{"compound": "β-Si3N4(0001) surface with 6.0 NH2 groups and 6.0 NH groups per nm²", "system": "etch step (*N)2SnF2 + HF(g) → (*N)SnF3···*NH (HF adding across the Sn-N back bond; once the site has reacted with 1 HF; Sn in place of the reacting Si atom; the site also has a dative bond to *NH2), 1.50 nm² cell", "method": "r2SCAN+rVV10", "remark": "charges from the smooth valence density", "net Bader charge on the Sn atom involved in the reaction at the transition state [e]": 2.45, "net Bader charge on the N atom involved in the reaction at the transition state [e]": -2.04, "net Bader charge on the F atom involved in the reaction at the transition state [e]": -0.78, "net Bader charge on the H atom involved in the reaction at the transition state [e]": 0.61}
{"compound": "pristine rutile SnO2(110)", "system": "etch step Cl2(g) → Cl (on 1 O) + Cl (on 1 Sn) (Cl2 breaking its Cl-Cl bond), 1.29 nm² cell", "method": "r2SCAN+rVV10", "remark": "sensitive to the slab's thickness; charges from the smooth valence density", "net Bader charge on the Sn atom involved in the reaction at the transition state [e]": 2.51, "net Bader charge on the O atom involved in the reaction at the transition state [e]": -1.07}